ligand redistribution Rh(CH₂CHCH₂)₃(g) + BH₃(g) → RhH(CH₂CHCH₂)₂(g) + BH₂CH₂CHCH₂(g)
functional: ωB97X-D3(BJ)
Rh-H bond length in the first product (bond formed by the reaction): 1.52 Å
Mayer bond order of the new Rh-H bond in the first product: 0.86
net atomic charge of Rh in the first product by Hirshfeld partitioning: 0.29 e
r(B–C) for the bond formed in the second product: 1.57 Å
MBO(B–C) for the new bond in the second product: 1.07
net charge on B in the second product from Hirshfeld population analysis: 0.10 e

ligand redistribution RhCl₃(g) + BH₃(g) → RhHCl₂(g) + BH₂Cl(g)
functional: ωB97X-D3(BJ)
Rh-H bond length in the first product (bond formed by the reaction): 1.51 Å
Mayer bond order of the new Rh-H bond in the first product: 0.94
net atomic charge of Rh in the first product by Hirshfeld partitioning: 0.44 e

ligand redistribution Rh(CH₂CHCH₂)(CO)₂(g) + BH₃(g) → RhH(CO)₂(g) + BH₂CH₂CHCH₂(g)
functional: ωB97X-D3(BJ)
Rh-H bond length in the first product (bond formed by the reaction): 1.52 Å
Mayer bond order of the new Rh-H bond in the first product: 0.92
net atomic charge of Rh in the first product by Hirshfeld partitioning: 0.08 e
r(B–C) for the bond formed in the second product: 1.57 Å
MBO(B–C) for the new bond in the second product: 1.07
net charge on B in the second product from Hirshfeld population analysis: 0.10 e

gaseous RhH(CO)3, name: tricarbonylhydridorhodium
functional: ωB97X-D3(BJ)
Rh-H internuclear distance: 1.609 Å
shortest centre–ligand Rh–C bond distance: 1.923 Å
longest Rh–C distance from the central atom to a ligand: 1.948 Å
minimum C-Rh-C angle: 99 deg
maximum C–Rh–C valence angle: 162 deg
smallest angle subtended at rhodium by its carbon and hydrogen neighbours: 81 deg

abstraction transition state of RhH(CO)₄(g) + H(g) → Rh(CO)₄(g) + H₂(g), doublet PES
functional: ωB97X-D3(BJ)
r(Rh–H) for the bond being broken: 1.59 Å
Mayer bond order for the Rh-H bond being cleaved: 0.74
length of the forming H–H bond: 1.73 Å
H-H Mayer bond order (forming bond): 0.05

ligand redistribution Rh(CH₂CHCH₂)(CO)₂(g) + Si₂H₆(g) → RhH(CO)₂(g) + CH₂CHCH₂SiH₂SiH₃(g)
functional: ωB97X-D3(BJ)
Rh-H bond length in the first product (bond formed by the reaction): 1.52 Å
Mayer bond order of the new Rh-H bond in the first product: 0.92
net atomic charge of Rh in the first product by Hirshfeld partitioning: 0.08 e
r(Si–C) for the bond formed in the second product: 1.89 Å
MBO(Si–C) for the new bond in the second product: 1.04
Si Hirshfeld charge (reaction site, product 2): 0.23 e

gaseous RhH(OAc)2⁻, doublet, anion of: bis(acetato)hydridorhodium
functional: ωB97X-D3(BJ)
Rh(center)–H(ligand) distance: 1.539 Å
shortest centre–ligand Rh–O bond distance: 2.073 Å
longest Rh–O distance from the central atom to a ligand: 2.714 Å
smallest angle subtended at rhodium by its hydrogen and oxygen neighbours: 88 deg
largest H–Rh–O bond angle: 157 deg
minimum O-Rh-O angle: 54 deg

gaseous RhHCl2⁻, doublet, anion of: dichlorohydridorhodium
functional: ωB97X-D3(BJ)
Rh-H internuclear distance: 1.503 Å
Rh(center)–Cl(ligand) distance: 2.298 Å
angle subtended at Rh by two Cl atoms: 174 deg
∠Cl–Rh–H: 93 deg

saddle point for the gas-phase RhH(CO)₄ + HI → RhI(CO)₄ + H₂ protonolysis reaction, along the singlet reaction coordinate
functional: ωB97X-D3(BJ)
r(Rh–H) for the bond being broken: 1.83 Å
Mayer bond order for the Rh-H bond being cleaved: 0.41
r(H–I) for the bond being broken: 2.16 Å
Mayer bond order for the H-I bond being cleaved: 0.29
length of the forming Rh–I bond: 3.79 Å
Mayer bond index for the forming Rh-I bond: 0.14